Simulation summary

Formula & Symmetry & Theory & Remark & Result \\
\hline
Pm-3m YB6(111) on R-3 CaPdF6(01-12) & - & r²SCAN+rVV10 with HSE06 band edges & this method failed a lab check: a barrier's change between two metals on one substrate & electron Schottky barrier 0.550 eV; hole Schottky barrier 3.88 eV \\
Ru(10-11) grown on LiCl(100) & - & r²SCAN+rVV10 & this method failed a lab check: work of separation & interface separation energy 0.565 J/m2 \\
NaCl(100) grown on NdAlO$_3$(01-12) & - & r²SCAN+rVV10 & - & minimum interfacial distance 2.20 Å \\
Li$_2$ZrF$_6$(10-10) on top of P$_2$O$_5$(100) & - & r²SCAN+rVV10 with HSE06 band edges & - & hole barrier from the film into the substrate 0.722 eV; electron barrier from the substrate into the film 2.10 eV \\
rhombohedral Al$_2$O$_3$(0001) on top of MgI$_2$(0001) & - & r²SCAN+rVV10 with HSE06 band edges & - & hole barrier from the film into the substrate -0.805 eV; electron barrier from the substrate into the film 3.25 eV \\
Bi(0001) on Ti-ended Ti2AlC(0001) (211 MAX structure) & - & r²SCAN+rVV10 & - & work of interfacial separation per unit area 2.59 J/m2; work of adhesion (capped at twice the metal surface energy) 0.622 J/m2; Young contact angle θ$_Y$ 0 deg; separation between the metal and substrate slabs 2.33 Å \\
Rb$_2$PbCl$_6$(111) grown on InN(0001)A & - & r²SCAN+rVV10 & - & interface separation energy 1.45 J/m2; minimum interfacial distance 1.76 Å \\
Fm-3m Al(100) on C2/c BiVO4(010) & - & r²SCAN+rVV10 with HSE06 band edges & this method failed a lab check: a barrier's change between two metals on one substrate & electron Schottky barrier 0.215 eV; hole Schottky barrier 2.92 eV \\
Sc4VCr7B8C4 & Amm2 & DFT (r2SCAN) & - & mass density 5.18 g cm⁻³; energy relative to competing phases 75 meV atom⁻¹; crystal binding energy relative to isolated atoms 5.69 eV atom⁻¹; D(E$_F$) 0.40 per eV per atom \\
CaO(100) on top of Ag$_2$SiS$_3$(001) & - & r²SCAN+rVV10 with HSE06 band edges & - & hole barrier from the film into the substrate 0.0549 eV; electron barrier from the substrate into the film 2.86 eV \\
Ti8VReOs2B12 & Pmmm & DFT-PBEsol & - & ΔE$_f$ -0.96 eV atom⁻¹ \\
NbC(100) grown on Ta(110) & - & r²SCAN+rVV10 & - & interface separation energy 4.40 J/m2; minimum interfacial distance 2.15 Å; contact potential -1.19 eV \\
YBO$_3$(100) contacted by Cu(111) & - & r²SCAN+rVV10 with HSE06 band edges & this method failed a lab check: a barrier's change between two metals on one substrate & electron Schottky barrier 3.22 eV; hole Schottky barrier 3.90 eV \\
Ti$_5$Te$_4$(110) grown on SnO$_2$(101) & - & r²SCAN+rVV10 & - & minimum interfacial distance 1.76 Å; interface dipole -1.75 eV \\
TbMg(100) grown on tetragonal ZrO$_2$(100) & - & r²SCAN+rVV10 & this method failed a lab check: work of separation & interface separation energy 1.88 J/m2 \\
Ti$_5$Si$_4$(001) grown on MgF$_2$(100), lattice match 2 & - & r²SCAN+rVV10 & this method failed a lab check: work of separation & interface separation energy 0.983 J/m2 \\
monoclinic F1 N3 Ta2 & P2$_1$ & DFT (r2SCAN) & - & energy released on reaction with solid Cu 0.00 eV per Cu atom; weight gain in the first step of copper uptake 0.0 % \\
Na$_2$Te(110) on top of KAgO(110) & - & r²SCAN+rVV10 with HSE06 band edges & - & hole barrier from the film into the substrate 0.839 eV; electron barrier from the substrate into the film 0.599 eV \\
ZnSnF$_6$(01-12) contacted by SrSn$_2$As$_2$(0001) & - & r²SCAN+rVV10 with HSE06 band edges & this method failed a lab check: a barrier's change between two metals on one substrate & electron Schottky barrier 0.0939 eV; hole Schottky barrier 6.23 eV \\
FePt(100) grown on tetragonal HfO$_2$(001) & - & r²SCAN+rVV10 & this method failed a lab check: work of separation & interface separation energy 1.55 J/m2 \\
ZnSe(100) contacted by V(110) & - & r²SCAN+rVV10 with HSE06 band edges & this method failed a lab check: a barrier's change between two metals on one substrate & electron Schottky barrier 0.122 eV; hole Schottky barrier 2.22 eV \\
InGaAs (37.5% In)/InAlP (37.5% In) heterostructure on In$_{0.375}$Ga$_{0.625}$As(001) & - & HSE06+SOC & - & electron barrier from the first layer into the second layer 0.478 eV; hole barrier from the first layer into the second layer 0.613 eV; computed bandgap of the first layer 0.743 eV; computed bandgap of the second layer 1.83 eV \\
Fm-3m Pd(100) on 4H SiC(11-20) & - & r²SCAN+rVV10 with HSE06 band edges & this method failed a lab check: a barrier's change between two metals on one substrate & electron Schottky barrier 1.94 eV; hole Schottky barrier 1.20 eV \\
hexagonal Al3 Ni1 Rh2 Y3 & P-62m & DFT-PBEsol & - & cell volume per atom 18.2 Å^3/atom \\
SrO(100) on top of RbNdO$_2$(0001) & - & r²SCAN+rVV10 with HSE06 band edges & 4f levels left out & hole barrier from the film into the substrate -2.45 eV; electron barrier from the substrate into the film -2.47 eV \\
MgBr$_2$(0001) contacted by Co$_2$MnSi(211), lattice match 2 & - & r²SCAN+rVV10 with HSE06 band edges & this method failed a lab check: a barrier's change between two metals on one substrate & electron Schottky barrier 1.02 eV; hole Schottky barrier 4.44 eV \\
P4/nmm BiOI(001) on P21/c NdS2(100) & - & r²SCAN+rVV10 & - & interface separation energy 0.456 J/m2; minimum interfacial distance 3.55 Å; interface dipole -0.635 eV \\
trigonal Ba2 Br1 La1 N2 & P-3m1 & r²SCAN+rVV10 & the crystal is unstable & energy released on reaction with solid magnesium 0.35 eV per Mg atom \\
a-SiO$_2$/a-HfO$_2$ (oxide layer: 75% Al + 25% Th) & - & DFT (r2SCAN) & a learned potential made the glass & threshold voltage shift 0.058 V; change in thickness on adding the layer 2.25 Å; ΔE per cation vs. crystalline oxide 0.447 eV \\
Pd$_{13}$Te$_3$(100) grown on Rb$_2$P$_3$(011) & - & r²SCAN+rVV10 & - & minimum interfacial distance 2.25 Å; interface dipole 2.90 eV \\
InGaAs (93.75% In)/InAlAs (75% In) heterostructure on In$_{0.875}$Al$_{0.125}$As(001) & - & HSE06+SOC & - & electron barrier from the first layer into the second layer 0.327 eV; hole barrier from the first layer into the second layer 0.117 eV; computed bandgap of the first layer 0.322 eV; computed bandgap of the second layer 0.766 eV \\
R-3c Ni3C(01-12) on R-3c InF3(0001) & - & r²SCAN+rVV10 & this method failed a lab check: work of separation & interface separation energy 1.54 J/m2 \\